Q: What does r²SCAN-D4/SMD//B3LYP-D4 give for the aqueous cleavage of the Ge-Si bond of Ge(OH)3-SiH3 (a cluster model of SiGe) by OH⁻ (3 further explicit waters, etchant at 1 mol/L, associative path) (remark: this method missed its lab check)?
A: The Gibbs free energy of association of the separated reactants into the reactant complex at 25 °C is -0.9 kJ mol⁻¹, the free energy of the Ge–O bond-forming transition state TS1 relative to the isolated reactants at 25 °C is 21.8 kJ mol⁻¹, the relative Gibbs energy of intermediate 1 (adduct, 25 °C, separated reactants = 0) is 7.4 kJ mol⁻¹, the Gibbs energy at 25 °C of the second transition state, where the germanium–silicon bond breaks, referenced to infinitely separated reactants is 77.4 kJ mol⁻¹, the ΔG of the second intermediate vs. separated reactants (bond broken, new group bound to the center, 25 °C) is 70.1 kJ mol⁻¹ and the free energy of the H-transfer transition state TS3 relative to the isolated reactants at 25 °C is 68.0 kJ mol⁻¹.

Task: estimate the PBE0-D3(BJ)/SMD//B3LYP-D4 result for neutral Ge–Si bond hydrolysis in Ge(GeH3)(SiH3)(OH)–SiH3 (SiGe cluster model) in water (+3 explicit H2O, pure H2O, direct, no adduct) (remark: this method missed its lab check).
Answer: Gibbs free energy of association of the separated reactants into the reactant complex at 25 °C 9.7 kJ mol⁻¹, Gibbs energy of activation Δ‡G at 25 °C referenced to the separated reactants (Ge–O bond making, Ge–Si bond breaking, hydrogen transfer) 161.6 kJ mol⁻¹ and Gibbs energy ΔG of the post-reactive complex relative to the reactants at infinite separation (25 °C) 16.4 kJ mol⁻¹

Q: What does PBE0-D3(BJ)/SMD//B3LYP-D4 give for Si–C bond cleavage by aqueous HF2⁻ in the low-k organosilicate cluster model Si(OSiH3)2(OH)-CH3 (3 additional explicit water molecules, 1 M etchant, associative mechanism) (remark: this method missed its lab check)?
A: The Gibbs free energy of association of the separated reactants into the reactant complex at 25 °C is 23.4 kJ mol⁻¹, the first transition-state free energy with respect to infinitely separated reactants (silicon–fluorine bond formation and hydrogen transfer, 25 °C) is 89.0 kJ mol⁻¹, the Gibbs free energy change for forming the intermediate adduct from the separated reactants at 25 °C is 60.8 kJ mol⁻¹, the ΔG_TS2 relative to the free reactants (Si-C breaking with H transfer, T = 25 °C) is 164.8 kJ mol⁻¹ and the Gibbs energy ΔG of the post-reactive complex relative to the reactants at infinite separation (25 °C) is -67.5 kJ mol⁻¹.

Q: What does ωB97M-V/C-PCM//B3LYP-D4 give for Si-O bond breaking by H2O, with assistance from HF, in the water-solvated Si(OSiH3)F2-OSiH3 cluster model of SiO2 (3 additional explicit water molecules, 1 M etchant, associative mechanism) (remark: this method missed its lab check)?
A: The Gibbs free energy of association of the separated reactants into the reactant complex at 25 °C is 38.4 kJ mol⁻¹, the free energy of the Si–O bond-forming transition state TS1 relative to the isolated reactants at 25 °C is 50.7 kJ mol⁻¹, the relative Gibbs energy of intermediate 1 (adduct, 25 °C, separated reactants = 0) is 47.7 kJ mol⁻¹, the relative Gibbs energy of TS2 (2 H transfers, 25 °C, separated reactants = 0) is 76.3 kJ mol⁻¹, the Gibbs free energy of the second intermediate (adduct) relative to the separated reactants at 25 °C is 54.0 kJ mol⁻¹ and the relative Gibbs energy of intermediate 3 (adduct, 25 °C, separated reactants = 0) is 63.5 kJ mol⁻¹.